DFT (r2SCAN) gives a (001)-oriented monoclinic La₄Al₂O₉ surface [P2₁/c, monoclinic] (2 O termination above La, La, O, half a layer of O and Al, from the bulk band edges) an IP of 5.46 eV.

hybrid DFT (HSE06) predicts that the (001) facet of monoclinic nickel metaphosphate (NiP₂O₆) [C2/c, monoclinic] (half a layer of O termination above half a layer of Ni, P, O, half a layer of O and O, from the bulk band edges) has an IP of 9.79 eV.

hybrid DFT (HSE06) gives a (011)-oriented orthorhombic Zr₆O₁₁ surface [Pmm2, orthorhombic] (O termination above 2 Zr, from the bulk band edges) an IP of 3.70 eV.

r2SCAN+rVV10 predicts that the (103) surface of Cu2GaAlTe4 [I-42m] (ending in half a plane of Cu over Te and Ga, from the bulk band edges) has an IP of 4.68 eV.

hybrid DFT (HSE06) predicts that a (0001)-oriented rhombohedral FeCrO₃ surface [R3̄, rhombohedral] (Fe termination above 3 O, from the bulk band edges) has an IP of 5.65 eV.

hybrid DFT (HSE06) predicts that a (011̄8)-oriented rhombohedral As₂Te₂Se surface [R3̄m, rhombohedral] (Te termination above As, from the bulk band edges) has an IP of 5.09 eV.

DFT (r2SCAN) gives the (0001) surface of Ba3Bi2TeO9 [P-3c1] (ending in half a plane of Te over 3 O, from the bulk band edges) an IP of 4.23 eV.

hybrid DFT (HSE06) gives a (110)-oriented tetragonal MnSn₄Te₅ surface [I4, tetragonal] (Sn termination above Te, from the bulk band edges) an IP of 4.27 eV.

hybrid DFT (HSE06) gives the (010) surface of PdAu2F8 [P21/c] (ending in F over Au, from the bulk band edges) an IP of 10.18 eV.

hybrid DFT (HSE06) predicts that a (011̄2)-oriented rhombohedral Zn₂FeAl₃O₈ surface [R3̄m, rhombohedral] (half a layer of Al₂O₄ termination above Zn, from the bulk band edges) has an IP of 7.42 eV.

r2SCAN+rVV10 gives the (001) surface of As2Se2S [C2/m] (ending in As over Se, from the bulk band edges) an IP of 4.86 eV.

hybrid DFT (HSE06) predicts that a (100)-oriented cubic YCu₇O₁₂ surface [Im3̄, cubic] (half a layer of Cu termination above 2 O, from the bulk band edges) has an IP of 7.79 eV.

DFT (r2SCAN) gives a (010)-oriented monoclinic Cu₂CdSnSeS₃ surface [Cm, monoclinic] (half a layer of CuS termination above CuS, from the bulk band edges) an IP of 5.63 eV.

DFT (r2SCAN) gives a (201̄)-oriented monoclinic Na₂ZnB₆O₁₁ surface [C2/c, monoclinic] (half a layer of B termination above O, from the bulk band edges) an IP of 6.84 eV.

DFT (r2SCAN) predicts that a (011̄5)-oriented rhombohedral ordered Ca₂Ge₀.₅Si₀.₅ surface [R3̄m, rhombohedral] (Ca termination above Ge, from the bulk band edges) has an IP of 3.53 eV.

hybrid DFT (HSE06) predicts that a (0001)-oriented rhombohedral Cu₃VSeS₃ surface [R3m, rhombohedral] (3 Cu termination above SeS₃, from the bulk band edges) has an IP of 6.60 eV.

DFT (r2SCAN) predicts that a (100)-oriented monoclinic BaNi₂S₄ surface [P2₁/m, monoclinic] (Ba termination above 2 S, from the bulk band edges) has an IP of 3.70 eV.

DFT (r2SCAN) predicts that the (010) facet of monoclinic lithium hexahydroxostannate (Li₂Sn(OH)₆) [P2₁/c, monoclinic] (H termination above half a layer of Li₂O₄H₂, H, O and Sn, from the bulk band edges) has an IP of 6.57 eV.

hybrid DFT (HSE06) gives the (112̄0) facet of rhombohedral cesium hexafluorobromate (CsBrF₆) [R3̄, rhombohedral] (F termination above F and F, from the bulk band edges) an IP of 8.95 eV.

hybrid DFT (HSE06) predicts that a (112̄0)-oriented trigonal Rb₂PtC₂ surface [P3̄m1, trigonal] (Rb₂PtC₂ termination above Rb₂PtC₂, from the bulk band edges) has an IP of 2.96 eV.

r2SCAN+rVV10 predicts that a (110)-oriented orthorhombic CdSnAsP surface [I2₁2₁2₁, orthorhombic] (CdSnAs₂ termination above CdSnP₂, from the bulk band edges) has an IP of 5.16 eV.

hybrid DFT (HSE06) predicts that a (021)-oriented monoclinic BaW₂O₆ surface [C2/m, monoclinic] (2 O termination above W, from the bulk band edges) has an IP of 4.65 eV.

hybrid DFT (HSE06) gives the (10-10) surface of Ba3MgTa2O9 [P-3m1] (ending in half a plane of BaMgO over 2 O, from the bulk band edges) an IP of 5.65 eV.

DFT (r2SCAN) gives the (110) surface of BiAsO4 [I41/a] (ending in 2 O over BiAs, from the bulk band edges) an IP of 7.46 eV.